First-principles data

With LAK on r2SCAN geometries, we obtain for an O atom (bonded to 3 Ga; 2.87 Å from the defect) (the higher in coupling of 2 such) at an O vacancy (charge 0; the missing O was bonded to 2 In and 1 Ga; nearest metals Ga at 1.6 Å, In at 1.9 Å, In at 2.4 Å, Ga at 3.0 Å and Ga at 3.4 Å) in amorphous In-Ga oxide (In:Ga = 1:2) (remark: such values missed their lab check; a learned potential made the glass) a C_Q(¹⁷O) of 6.03 MHz.
Calculations on the gas-phase dissociative electron attachment e⁻ + SiF3(dmp) → SiF2(dmp) + F⁻ (dmp: 3-dimethylaminopropyl) with B2GP-PLYP-D3(BJ)//ωB97X-D3(BJ) (remark: not checked against measurements) yield a thermodynamic threshold (T = 0 K) of 3.45 eV.